| compound | space group | case | functional | result |
|---|---|---|---|---|
| titanium oxide (Ti8O9) | C2/m | (110) facet | r2SCAN meta-GGA | surface energy 1.09 J/m² |
| Zn2Ta2O7 | Fd-3m | - | HSE06 hybrid DFT | calculated least direct gap 3.67 eV; calculated band gap with spin-orbit coupling 3.46 eV |
| neodymium samarium nitride (Nd4SmN4) | C2/m | (201) facet | r2SCAN meta-GGA | surface energy 1.05 J/m² |
| hafnium zirconium antimonide (HfZr2Sb) | I-4 | - | r2SCAN meta-GGA | magnetic moment 0.00 μB per atom |